First-principles data

LiZn₃ [P6₃/mmc, #194] | GGA-PBEsol (remark: doubtful: the cell and its end members may not have kept one structure) | energy of mixing from Li and Zn in the P63/mmc structure: -154.2 meV/atom